Calculated properties

formula  symmetry  theory  remark  mixing energy relative to Ti₃Ir and Zr₃Ir in the Pm3̄n structure [meV/atom]
intermetallic Zr₃Ti₃Ir₂  R32  PET-OMat-S (machine-learned potential)  doubtful: the cell and its end members may not have kept one structure  35.26